## bare W(110), W atom (in C4O4W; bonded to 4 C, and to 2 W of the surface) of the adsorbed product of the step W(CO)5* → W(CO)4* + CO* (earlier: W(CO)6 dissociates at its bond to CO), coverage 0.88 per nm²
r2SCAN on r2SCAN+rVV10 geometries results
remark: the product may have lower forms
Bader charge on W in the ground state: 1.24 e
Bader charge of W with the core hole (hole charge included): 0.79 e
screening electrons gained by the adsorbate with the core hole (Bader count, which overstates charge transfer): 1.12

## baddeleyite-type hafnium oxide, tungsten-strontium pair (W_Hf–Sr_Hf), charge 0, atom: W with 7 O at 1.83 to 2.25 Å, part of the defect
r2SCAN results
ground-state Bader charge of W: 3.02 e

## Ta2N (P-31m), interstitial W
r2SCAN results
q_Bader(W): -1.05 e
W magnetic moment: 0 μ_B
Ω_rel: 21.7 Å3
minimum W-Ta distance: 2.28 angstrom

## 2H-tungsten diselenide, rhenium dopant on a tungsten site (Re_W), 2H polytype, at the measured lattice, charge -1, atom: W with 6 Se at 2.51 to 2.56 Å, 3.6 Å from the defect
r2SCAN results
ground-state Bader charge of W: 1.07 e
change in W Bader charge relative to the perfect crystal: -0.01 e

## HfC (Fm-3m), W migration by the interstitial mechanism
r2SCAN results
Q_Bader(W), lowest-energy state: 1.11 e
local magnetic moment on W in the most stable configuration: 0 μ_B
ground-state relaxation volume: 29.4 Å3
d_min(W-C) in the lowest-energy configuration: 1.97 angstrom
d_min(W-Hf) in the lowest-energy configuration: 2.49 angstrom

## TaN (tantalum nitride) (No. 189), tungsten dopant on a tantalum site (W_Ta), the lowest of the inequivalent sites
r2SCAN results
q_Bader(W): 0.79 e
W magnetic moment: 0 μ_B
Ω_rel: -1.0 Å3
minimum W-N distance: 2.01 angstrom

## orthorhombic Hf0.5Zr0.5O2 capacitor with W(001) electrodes and 6.0 excess oxygen atoms per nm², W atom (bonded to 1 N at 1.90 Å, 1 O at 1.94 Å and 5 W at 2.61 to 3.27 Å; bonded to the added N; in the electrode's outer plane that the polarization points towards) at interstitial N (in the electrode's outer plane that the polarization points towards) in a stack
r2SCAN results
remark: one small model of the interface; the stack has a lower, rebuilt form; atoms move off their sites
Bader charge on W in the ground state: 0.99 e

## Ta4N3 (I4/mmm), interstitial W, vacancy-ordered rock-salt structure
r2SCAN results
q_Bader(W): -0.20 e
W magnetic moment: 0 μ_B
Ω_rel: 20.2 Å3
minimum W-N distance: 2.28 angstrom
minimum W-Ta distance: 2.38 angstrom